{"formula": "wurtzite AlN", "sg": "P63mc", "case": "Mg on Al's site next to Y on Al's site, charge 0, spin 1/2, about Cs symmetry, nucleus: Y with 5 N at 2.14 to 2.81 Å, part of the defect, 2.17 Å from the atom with the most spin", "xc": "r²SCAN on HSE06 geometries", "remark": "the isotropic part lacks core polarization", "isotropic ⁸⁹Y hyperfine coupling a [MHz]": -13.9, "axial ⁸⁹Y hyperfine coupling b (A∥ = a + 2b) [MHz]": -12.9}
{"formula": "the transition state of the gas-phase oxidative addition Pt(CH3)2(CO) + CH3OH → PtH(CH3O)(CH3)2(CO)", "case": "singlet path", "xc": "ωB97X-D3(BJ)", "O-H distance (breaking bond) [Å]": 1.71, "O-H Mayer bond order (breaking bond)": 0.20, "Pt-O distance (forming bond) [Å]": 2.08, "Pt-O Mayer bond order (forming bond)": 0.52, "Pt-H distance (forming bond) [Å]": 1.54, "Pt-H Mayer bond order (forming bond)": 0.81}
{"formula": "NH₂-covered α-cristobalite SiO₂(101) (coverage 4.9 nm⁻²)", "case": "reaction N-H* + ZrCp(NMe2)3 → N-Zr(C5H5)(NMe2)2* + HNMe2 (first ligand exchange), 1.63 nm² cell", "xc": "r²SCAN+rVV10", "remark": "the surface is metastable, as it has a lower form", "H-N distance at the transition state (a bond that the reaction forms) [Å]": 1.36, "Zr-N distance at the transition state (a bond that the reaction forms) [Å]": 2.50, "N-H distance at the transition state (a bond that the reaction breaks) [Å]": 1.24, "Zr-N distance at the transition state (a bond that the reaction breaks) [Å]": 2.30, "lower bound on the transition state's imaginary frequency [cm-1]": 1053}
{"formula": "Si(100)-(2×1), with one Br on each dimer atom", "case": "surface Br atom (bonded to Mo of the adsorbate; 2.5 Å above the adsorbate-free surface's top heavy atom) beside reacted MoO2Cl2 (turned into BrCl2MoO2 (with Br from the slab, on Si)), coverage 0.85 per nm²", "xc": "r²SCAN on r²SCAN+rVV10 geometries", "remark": "other products may be lower", "Bader charge of Br (ground state) [e]": -0.35}
{"formula": "(CH₃)₃CNH₂ on the Ru(0001) surface at a trimethylenemethane precoverage of 2.9 nm⁻²", "case": "1.02 nm² cell, tmm: trimethylenemethane", "xc": "rev-vdW-DF2", "net Bader charge on the adsorbate [e]": 0.01, "work function change on adsorption [eV]": -0.36, "highest harmonic wavenumber of the adsorbate [cm-1]": 3416}
{"formula": "gas-phase dissociative ionization e⁻ + YCl2(NHtBu) → YCl(NHtBu)⁺ (rearranged) + Cl + 2 e⁻", "xc": "PBE0-D3(BJ)//ωB97X-D3(BJ)", "remark": "not checked against measurements", "thermochemical threshold energy at 0 K [eV]": 10.85}
{"formula": "atomic Al adsorbed on Al-terminated γ-TiAl(110) precovered with 17.5 Al per nm²", "case": "1.37 nm² cell", "xc": "rev-vdW-DF2", "net Bader charge on the adsorbate [e]": -0.06, "work function change on adsorption [eV]": -0.08, "highest harmonic wavenumber of the adsorbate [cm-1]": 205}
{"formula": "Si dangling bond back-bonded to two N and one O near the Si₄O₅N₂/Si(001) interface", "case": "1.9 Å into the amorphous Si4O5N2 from interface 1, total charge 0, reaction: Si-F + H2O → Si-OH + HF", "xc": "HISS", "remark": "one path at one site in one model; not checked against measurements", "energy of the initial state relative to the neutral passivated site alone and H2O in the gas [eV]": -0.31, "energy of the transition state relative to the neutral passivated site alone and H2O in the gas [eV]": 1.75, "energy of the final state relative to the neutral passivated site alone and H2O in the gas [eV]": -0.02}
{"formula": "alpha-Al₂O₃", "sg": "R3̄c", "case": "Ta on the Al site, charge +1, spin 1/2, about C1 symmetry", "xc": "HSE06 hybrid DFT", "net spin on all the Al atoms [electrons]": 0.03, "net spin on all the O atoms [electrons]": 0.25, "net spin on all the Ta atoms [electrons]": 0.72}
{"formula": "cubic TiC", "sg": "Fm3̄m", "case": "one He atom captured by the Ti monovacancy, He next to 5 Ti and 14 C, host C displaced off the lattice sites", "xc": "r²SCAN+rVV10 on rescaled r²SCAN geometries", "remark": "not checked against measurements; the lone vacancy reconstructs, with host C displaced off the lattice sites", "binding energy of interstitial He to the vacancy (positive if they attract, without zero-point energy) [eV]": 3.37, "binding energy of interstitial He to the vacancy (positive if they attract, with zero-point energy from r2SCAN) [eV]": 3.40}
{"formula": "orthorhombic Si₂CN₄", "sg": "Aea2", "case": "Y on the C site", "xc": "r2SCAN meta-GGA", "distance from the Y atom to its nearest neighbour, N (charge 0) [Å]": 2.05, "displacement of the Y atom from the lattice site (charge 0) [Å]": 1.75, "distance from the Y atom to its nearest neighbour, N (charge -1) [Å]": 2.01, "displacement of the Y atom from the lattice site (charge -1) [Å]": 1.83}
{"formula": "the first transition state in the aqueous cleavage of the Hf-O bond of Hf(OH)F2-OHf(OH)3 (a cluster model of HfO2) by H2O2 (keeping its O-O bond)", "case": "3 further explicit waters, etchant at 1 mol/L, a path on which the metal first binds the new group; at this point: Hf-O forms", "xc": "B3LYP-D4/C-PCM", "Hf-O distance (bond to the leaving group) [Å]": 2.119, "magnitude of the imaginary frequency [cm-1]": 104, "Hf-O distance (forming bond) [Å]": 3.000, "angle between the forming bond and the bond to the leaving group [degrees]": 69}
{"formula": "gas-phase reaction of the iridium amidinate complex Ir(Me-amd)(CO)₂ with OH to form Ir(CH₃NC(CH₂)NCH₃)(CO)₂ and H₂O", "case": "Me-amd: N,N'-dimethylacetamidinate", "xc": "ωB97X-D3(BJ)", "activation entropy at 298 K and 1 bar (from separated reactants, doublet path) [J/(mol K)]": -186.5, "zero-point contribution to the activation enthalpy (from separated reactants, doublet path) [kJ/mol]": 3.5}
{"formula": "an extra B atom in amorphous Ti35Al15N50", "case": "in one cell, at the highest saddle of the easiest endless path, with nearby atoms N 1.37, Ti 2.00, Ti 2.06, Ti 2.18, Ti 2.40 Å away, without zero-point energy", "xc": "RPBE on rescaled r²SCAN geometries", "remark": "not checked against measurements; a most stable site has a host atom moved to another place, and a lower one may have been missed; for H in metallic glasses such barriers are mostly above the measured ones; a learned potential made the glass", "activation energy of diffusion [eV]": 2.51}
{"formula": "glassy GeS₂", "case": "one HCl molecule, at one cell's bottleneck, centred 2.56 Å from the nearest atom of the undisturbed glass, closest contact H to S 1.97 Å", "xc": "r²SCAN+rVV10", "remark": "a learned potential made the glass; for the intact gas, which may also react with the glass", "length of the hop over the barrier [Å]": 5.7, "largest net move of an atom of the glass in the hop over the barrier [Å]": 1.1, "barrier of that single hop from its shallower side (at coarser settings) [eV]": 0.19, "barrier of that single hop from its deeper side (at coarser settings) [eV]": 0.72}
{"formula": "surface reaction SiH₂Cl₂* → SiHCl₂* + H* over IrSi(011), Si-terminated, axes b < a < c, with a preadsorbed Cl density of 8.9 per nm²", "case": "1.57 nm² cell", "xc": "harmonic transition-state theory on optB88-vdW//rev-vdW-DF2", "remark": "the same calculation in rev-vdW-DF2 missed its lab check on clean surfaces' barriers", "log10 of the forward rate constant in s⁻¹ (200 °C)": -0.6, "log10 of the forward rate constant in s⁻¹ (300 °C)": 1.4, "log10 of the forward rate constant in s⁻¹ (400 °C)": 2.9, "log10 of the reaction probability per collision from the gas (300 °C, if the layer doesn't block it)": -11.1}